First-principles data

reaction Al(CH3)2Cl* → Al(CH3)Cl* + CH3* on Al-terminated RuAl(100) precovered with 3.1 (Cp) per nm², slab cell with a surface area of 1.61 nm² by RPBE//rev-vdW-DF2 (remark: the saddle has no imaginary mode on a rigid slab; it binds differently on the clean surface; the clean surface's cell may differ in width) => change in apparent activation energy relative to the clean surface, both measured from the gas phase 1.63 eV
zincite (zinc oxide), S_O defect, charge 0, C3v symmetry, local vibrational mode: the 2nd highest of 2, mainly a stretch of Zn-S, in a phonon gap by HSE06 at r2SCAN's lattice (remark: its lab check passed, but had no case like this) => wave number within the harmonic approximation 356 cm-1
unsupported 6-cation-layer (010) slab cleaved from ferroelectric o-Hf₀.₅Zr₀.₅O₂ (Pca21), polar axis c, Hf and Zr in alternate planes, 2×1 cell, bare, doped with 2 Gd for Hf and 1 O vacancy per 53 Å² cell, dopants in the second cation layer by LDA on r2SCAN+rVV10 geometries (remark: not checked against measurements; includes a move of the O vacancy to the surface) => solution energy relative to bixbyite Gd₂O₃ and monoclinic HfO₂ -0.214 eV per Gd, doping-induced change in the vacuum level difference (dopant-side surface minus opposite surface) -0.75 eV
the second transition state in the aqueous cleavage of the Zn-O bond of Zn(OH)(H2O)2-OSn(OH)3 (a cluster model of an oxide of In, Ga, Zn or Sn, such as IGZO or ITO) by HF, 3 further explicit waters, etchant at 1 mol/L, a path on which the metal first binds the new group; at this point: Zn-O breaks by B3LYP-D4/C-PCM => zinc–oxygen separation along the bond to the leaving group 2.609 Å, abs(ν_imag) 78 cm-1
rutile germanium dioxide in P4₂/mnm, No. 136, Os_Ge defect, total spin moment of 3 μB in the +1 charge state and 2 μB in the 0 charge state by r²SCAN (remark: the spin is unsure; such values missed their lab check) => emission bandwidth at 0 K for electron capture by a center of charge +1 0.52 eV
(111) superlattice composed of the perovskites BaTiO₃ and BaSnO₃, stacking: 3/1 cation planes, applied stress: none, space group: C2 by r2SCAN+rVV10 (remark: not checked against measurements) => average bond length at the Ba sites 2.844 Å, minimum Ba bond distance d_min 2.780 Å, effective coordination number of Ba 12.0, maximum displacement d_max of Ba from its ideal site 0.07 Å, average bond length at the Ti sites 1.976 Å, minimum Ti bond distance d_min 1.895 Å
short-circuited Mo(110)/wurtzite Al₀.₆₇Sc₀.₃₃N(0001)/Mo(110) capacitor, 8 cation planes thick, ordered alloy with zigzag chains of the rarer cation, bcc Mo strained to fit the film, abrupt single-domain model, polarized from bottom to top, with one N vacancy in the layer of cation plane 5 from the bottom, one per 83 Å², neutral cell, planes counted from the interface that the polarization points away from by r2SCAN+rVV10 (remark: not checked against measurements) => mean Bader charge per cation in cation plane 1 2.18 e, mean Bader charge per cation in cation plane 2 2.23 e, mean Bader charge per cation in cation plane 3 2.23 e, mean Bader charge per cation in cation plane 4 2.22 e, mean Bader charge per cation in cation plane 5 2.07 e, mean Bader charge per cation in cation plane 6 2.22 e
gaseous NiCl2(PH3), name: dichloro(phosphine)nickel by binary-encounter-Bethe (BEB) theory on G0W0 levels//ωB97X-D3(BJ) (remark: not checked against measurements) => peak value of the total electron ionisation cross-section Q_ion 14.3 Å², E(σ_max) for electron-impact ionization 78 eV
4H-SiC in P63mc, N on C's site next to a vacancy of C, on the hexagonal site of C and the quasi-cubic site of C, net spin 1 μB at charge +2 and 0 μB at charge +1 by r²SCAN (remark: the pair isn't bound at some charges) => offset ΔQ of the potential energy curve minima for charge states +2 and +1 3.16 amu^½ Å, max. atomic displacement, +2/+1 0.29 Å
amorphous Ga-Zn oxide (Ga:Zn = 2:1), O atom (bonded to 2 Ga and 1 Zn at 1.81 to 2.00 Å), defect-free, quenched sample 7 by LAK on r2SCAN geometries (remark: such values missed their lab check; a learned potential made the glass) => C_Q(¹⁷O) 5.28 MHz
non-crystalline In–Ga–Zn oxide with [In]:[Ga]:[Zn] = 2:3:1, O atom (bonded to 2 In and 1 Zn; to 2 In, 1 Ga and 1 Zn without the defect; 2.61 Å from the defect) at an O vacancy with one H 3.4 Å away (charge -1; as H on metal; the missing O was bonded to 2 In, 1 Ga and 1 Zn; the metals nearest to the vacant site are In at 1.5 Å, In at 1.8 Å, In at 2.6 Å, In at 2.8 Å and Ga at 3.4 Å) by r²SCAN (remark: such values missed their lab check; a learned potential made the glass; metals trap two of the electrons, and in HSE06 such forms are almost never as stable as charge +1) => C_Q(¹⁷O) 4.57 MHz, quadrupolar asymmetry parameter ηQ 0.19
the sublimation 2 BiF5(s) → Bi2F10(g), chain structure, space group I4/m, 1 formula unit per primitive cell by r2SCAN-D4//rev-vdW-DF2 (remark: the same calculation in rev-vdW-DF2 missed its lab check on differences between like compounds; the crystal's bond lengths may be wrong, to judge by measurements) => electronic sublimation energy (no vibrational corrections) 111.6 kJ mol⁻¹, Δ_subH at 298 K 106.9 kJ mol⁻¹